Simulation summary

* interstitial H in amorphous Ga-Zn-O with an Ga/Zn atomic ratio of 5/1, charge +1, as a hydroxyl whose O is bonded to Ga at 1.87 Å, Ga at 1.96 Å, with the next O 1.72 Å from H: r²SCAN (remark: a learned potential made the glass; this method's wavenumbers just missed their lab check) O-H stretching vibration wavenumber without anharmonic correction 3291 cm⁻¹, O–H distance 0.984 Å, Bader net charge on hydrogen 0.62 e
* interstitial H in amorphous In-Zn oxide (In:Zn = 2:1), charge -1, as a hydroxyl whose O is bonded to Zn at 1.90 Å, Zn at 2.18 Å, Zn at 2.30 Å, with the next O 2.11 Å from H: r²SCAN (remark: a learned potential made the glass; this method's wavenumbers just missed their lab check) O-H stretching vibration wavenumber without anharmonic correction 3600 cm⁻¹, O–H distance 0.972 Å, Bader net charge on hydrogen 0.57 e
* interstitial hydrogen in amorphous indium gallium zinc oxide (In:Ga:Zn = 2:1:2), charge +1, as a hydroxyl whose O is bonded to Zn at 2.09 Å, In at 2.20 Å, In at 2.20 Å, with the next O 1.65 Å from H: r²SCAN (remark: a learned potential made the glass; this method's wavenumbers just missed their lab check) O-H stretching vibration wavenumber without anharmonic correction 3041 cm⁻¹, O–H distance 0.997 Å, Bader net charge on hydrogen 0.61 e
* H interstitial defect in a low-density amorphous InGaZnO4 network (5.53 g cm⁻³), charge -1, as a hydroxyl whose O is bonded to Ga at 1.95 Å, Zn at 2.19 Å, In at 2.39 Å, with the next O 2.15 Å from H: r²SCAN (remark: a learned potential made the glass; this method's wavenumbers just missed their lab check) O-H stretching vibration wavenumber without anharmonic correction 3629 cm⁻¹, O–H distance 0.972 Å, Bader net charge on hydrogen 0.59 e
* interstitial H in amorphous In-Ga oxide (In:Ga = 1:1), charge -1, as a hydroxyl whose O is bonded to Ga at 1.89 Å, In at 2.30 Å, In at 2.46 Å, with the next O 2.09 Å from H: r²SCAN (remark: a learned potential made the glass; this method's wavenumbers just missed their lab check) O-H stretching vibration wavenumber without anharmonic correction 3503 cm⁻¹, O–H distance 0.980 Å, Bader net charge on hydrogen 0.62 e
* interstitial H in amorphous Ga-Zn-O with an Ga/Zn atomic ratio of 1/5, charge -1, as a hydroxyl whose O is bonded to Zn at 2.01 Å, Zn at 2.07 Å, Zn at 2.08 Å, with the next O 1.66 Å from H: r²SCAN (remark: a learned potential made the glass; this method's wavenumbers just missed their lab check) O-H stretching vibration wavenumber without anharmonic correction 3130 cm⁻¹, O–H distance 0.994 Å, Bader net charge on hydrogen 0.61 e
* interstitial H in amorphous Ga2O3, charge -1, as a hydroxyl whose O is bonded to Ga at 1.94 Å, with the next O 2.0 Å from H: r²SCAN (remark: a learned potential made the glass; this method's wavenumbers just missed their lab check) O-H stretching vibration wavenumber without anharmonic correction 3616 cm⁻¹, O–H distance 0.971 Å, Bader net charge on hydrogen 0.59 e
* interstitial hydrogen in amorphous indium gallium zinc oxide (In:Ga:Zn = 5:1:3), charge +1, as a hydroxyl whose O is bonded to Ga at 1.92 Å, Zn at 2.04 Å, In at 2.47 Å, with the next O 1.67 Å from H: r²SCAN (remark: a learned potential made the glass; this method's wavenumbers just missed their lab check) O-H stretching vibration wavenumber without anharmonic correction 2964 cm⁻¹, O–H distance 1.002 Å, Bader net charge on hydrogen 0.60 e
* interstitial H in amorphous In-Ga-Zn oxide (In:Ga:Zn = 3:1:2), charge -1, as a hydroxyl whose O is bonded to Zn at 1.89 Å, Zn at 1.97 Å, with the next O 2.3 Å from H: r²SCAN (remark: a learned potential made the glass; this method's wavenumbers just missed their lab check) O-H stretching vibration wavenumber without anharmonic correction 3706 cm⁻¹, O–H distance 0.968 Å, Bader net charge on hydrogen 0.60 e
* interstitial H in amorphous In-Ga-Zn oxide (In:Ga:Zn = 2:1:1), charge -1, as a hydroxyl whose O is bonded to Zn at 2.09 Å, In at 2.32 Å, In at 2.33 Å, with the next O 1.72 Å from H: r²SCAN (remark: a learned potential made the glass; this method's wavenumbers just missed their lab check) O-H stretching vibration wavenumber without anharmonic correction 3215 cm⁻¹, O–H distance 0.990 Å, Bader net charge on hydrogen 0.60 e
* interstitial H in amorphous In-Zn oxide (In:Zn = 1:2), charge -1, as a hydroxyl whose O is bonded to Zn at 2.12 Å, Zn at 2.14 Å, In at 2.19 Å, with the next O 1.67 Å from H: r²SCAN (remark: a learned potential made the glass; this method's wavenumbers just missed their lab check) O-H stretching vibration wavenumber without anharmonic correction 2997 cm⁻¹, O–H distance 1.001 Å, Bader net charge on hydrogen 0.61 e
* interstitial H in amorphous In-Ga oxide (In:Ga = 1:2), charge -1, as a hydroxyl whose O is bonded to Ga at 1.92 Å, In at 2.27 Å, with the next O 1.74 Å from H: r²SCAN (remark: a learned potential made the glass; this method's wavenumbers just missed their lab check) O-H stretching vibration wavenumber without anharmonic correction 3431 cm⁻¹, O–H distance 0.978 Å, Bader net charge on hydrogen 0.60 e
* interstitial hydrogen in amorphous indium gallium zinc oxide (In:Ga:Zn = 1:1:2), charge -1, as a hydroxyl whose O is bonded to Ga at 2.04 Å, Zn at 2.12 Å, Zn at 2.16 Å, with the next O 2.32 Å from H: r²SCAN (remark: a learned potential made the glass; this method's wavenumbers just missed their lab check) O-H stretching vibration wavenumber without anharmonic correction 3684 cm⁻¹, O–H distance 0.969 Å, Bader net charge on hydrogen 0.54 e
* interstitial hydrogen in amorphous indium gallium zinc oxide (In:Ga:Zn = 1:4:1), charge -1, as a hydroxyl whose O is bonded to Ga at 1.99 Å, Zn at 2.11 Å, Ga at 2.13 Å, with the next O 2.11 Å from H: r²SCAN (remark: a learned potential made the glass; this method's wavenumbers just missed their lab check) O-H stretching vibration wavenumber without anharmonic correction 3692 cm⁻¹, O–H distance 0.968 Å, Bader net charge on hydrogen 0.59 e
* interstitial hydrogen in amorphous indium gallium zinc oxide (In:Ga:Zn = 2:2:1), charge +1, as a hydroxyl whose O is bonded to Zn at 1.99 Å, In at 2.12 Å, In at 2.55 Å, with the next O 1.85 Å from H: r²SCAN (remark: a learned potential made the glass; this method's wavenumbers just missed their lab check) O-H stretching vibration wavenumber without anharmonic correction 3341 cm⁻¹, O–H distance 0.985 Å, Bader net charge on hydrogen 0.62 e
* interstitial H in amorphous Ga-Zn oxide (Ga:Zn = 1:2), charge +1, as a hydroxyl whose O is bonded to Zn at 1.93 Å, Zn at 2.00 Å, with the next O 2.01 Å from H: r²SCAN (remark: a learned potential made the glass; this method's wavenumbers just missed their lab check) O-H stretching vibration wavenumber without anharmonic correction 3630 cm⁻¹, O–H distance 0.970 Å, Bader net charge on hydrogen 0.60 e
* interstitial H in amorphous In-Ga-Zn oxide (In:Ga:Zn = 3:1:1), charge -1, as a hydroxyl whose O is bonded to Ga at 2.03 Å, In at 2.18 Å, In at 2.22 Å, with the next O 2.14 Å from H: r²SCAN (remark: a learned potential made the glass; this method's wavenumbers just missed their lab check) O-H stretching vibration wavenumber without anharmonic correction 3640 cm⁻¹, O–H distance 0.971 Å, Bader net charge on hydrogen 0.58 e
* interstitial hydrogen in amorphous indium gallium zinc oxide (In:Ga:Zn = 1:3:6), charge -1, as a hydroxyl whose O is bonded to Zn at 2.06 Å, Zn at 2.12 Å, Zn at 2.14 Å, with the next O 2.92 Å from H: r²SCAN (remark: a learned potential made the glass; this method's wavenumbers just missed their lab check) O-H stretching vibration wavenumber without anharmonic correction 3725 cm⁻¹, O–H distance 0.967 Å, Bader net charge on hydrogen 0.57 e
* interstitial H in amorphous In-Ga-O with an In/Ga atomic ratio of 2/1, charge -1, as a hydroxyl whose O is bonded to In at 2.24 Å, In at 2.29 Å, In at 2.37 Å, with the next O 1.81 Å from H: r²SCAN (remark: a learned potential made the glass; this method's wavenumbers just missed their lab check) O-H stretching vibration wavenumber without anharmonic correction 3422 cm⁻¹, O–H distance 0.982 Å, Bader net charge on hydrogen 0.59 e
* interstitial H in amorphous In-Ga-Zn oxide (In:Ga:Zn = 1:3:2), charge +1, as a hydroxyl whose O is bonded to Ga at 1.92 Å, In at 2.18 Å, with the next O 2.0 Å from H: r²SCAN (remark: a learned potential made the glass; this method's wavenumbers just missed their lab check) O-H stretching vibration wavenumber without anharmonic correction 3454 cm⁻¹, O–H distance 0.980 Å, Bader net charge on hydrogen 0.61 e
* interstitial hydrogen in amorphous indium gallium zinc oxide (In:Ga:Zn = 10:1:1), charge +1, as a hydroxyl whose O is bonded to In at 2.08 Å, In at 2.13 Å, with the next O 1.91 Å from H: r²SCAN (remark: a learned potential made the glass; this method's wavenumbers just missed their lab check) O-H stretching vibration wavenumber without anharmonic correction 3634 cm⁻¹, O–H distance 0.970 Å, Bader net charge on hydrogen 0.61 e
* interstitial hydrogen in amorphous indium tin zinc oxide (In:Sn:Zn = 1:1:1), charge -1, as a hydroxyl whose O is bonded to Zn at 1.97 Å, Sn at 2.21 Å, Zn at 2.42 Å, with the next O 1.82 Å from H: r²SCAN (remark: a learned potential made the glass; this method's wavenumbers just missed their lab check) O-H stretching vibration wavenumber without anharmonic correction 3408 cm⁻¹, O–H distance 0.981 Å, Bader net charge on hydrogen 0.58 e
* interstitial H in amorphous In-Ga oxide (In:Ga = 3:1), charge -1, as a hydroxyl whose O is bonded to In at 2.15 Å, In at 2.19 Å, with the next O 1.83 Å from H: r²SCAN (remark: a learned potential made the glass; this method's wavenumbers just missed their lab check) O-H stretching vibration wavenumber without anharmonic correction 3388 cm⁻¹, O–H distance 0.982 Å, Bader net charge on hydrogen 0.60 e
* interstitial H in amorphous In-Zn oxide (In:Zn = 1:1), charge +1, as a hydroxyl whose O is bonded to In at 2.12 Å, In at 2.16 Å, Zn at 2.46 Å, with the next O 1.45 Å from H: r²SCAN (remark: a learned potential made the glass; this method's wavenumbers just missed their lab check) O-H stretching vibration wavenumber without anharmonic correction 2302 cm⁻¹, O–H distance 1.040 Å, Bader net charge on hydrogen 0.62 e
* interstitial H in amorphous In-Ga-Zn oxide (In:Ga:Zn = 3:2:1), charge +1, as a hydroxyl whose O is bonded to Ga at 1.90 Å, In at 2.21 Å, with the next O 1.97 Å from H: r²SCAN (remark: a learned potential made the glass; this method's wavenumbers just missed their lab check) O-H stretching vibration wavenumber without anharmonic correction 3538 cm⁻¹, O–H distance 0.976 Å, Bader net charge on hydrogen 0.61 e
* interstitial H in amorphous In-Ga-Zn oxide (In:Ga:Zn = 1:1:4), charge -1, as a hydroxyl whose O is bonded to Zn at 2.02 Å, Zn at 2.14 Å, In at 2.16 Å, with the next O 1.86 Å from H: r²SCAN (remark: a learned potential made the glass; this method's wavenumbers just missed their lab check) O-H stretching vibration wavenumber without anharmonic correction 3345 cm⁻¹, O–H distance 0.984 Å, Bader net charge on hydrogen 0.60 e
* interstitial H in amorphous In2O3, charge +1, as a hydroxyl whose O is bonded to In at 2.14 Å, In at 2.17 Å, In at 2.20 Å, with the next O 1.42 Å from H: r²SCAN (remark: a learned potential made the glass; this method's wavenumbers just missed their lab check) O-H stretching vibration wavenumber without anharmonic correction 2183 cm⁻¹, O–H distance 1.044 Å, Bader net charge on hydrogen 0.62 e
* interstitial H in amorphous In-Zn-O with an In/Zn atomic ratio of 1/5, charge +1, as a hydroxyl whose O is bonded to Zn at 2.01 Å, Zn at 2.10 Å, In at 2.15 Å, with the next O 1.69 Å from H: r²SCAN (remark: a learned potential made the glass; this method's wavenumbers just missed their lab check) O-H stretching vibration wavenumber without anharmonic correction 3092 cm⁻¹, O–H distance 0.997 Å, Bader net charge on hydrogen 0.61 e